At the PET-MAD-S 1.6+D3(BJ) (machine-learned potential) level, α-quartz germanium dioxide [P3<sub>1</sub>21] ((0001) in-plane biaxial strain of +2.4%) shows a strain energy E<sub>s</sub> of 3.347 meV per atom and a mean in-plane normal stress in the tension-positive convention of 1.617 GPa.

At the PET-OMat-S (machine-learned potential) level, CdHgTe2 [R3m] (-0.5% uniaxial strain along [1-100]) shows a strain energy E<sub>s</sub> of 0.107 meV per atom and a uniaxial stress (tension positive) of -0.187 GPa.